tetragonal Ni2Pd3 (I4/mmm), element: Ni by r2SCAN, with a core hole -> average Ni 2p3/2 binding energy (core-hole method) 851.63 eV, largest Ni 2p3/2 core-level shift between any two sites 0.00 eV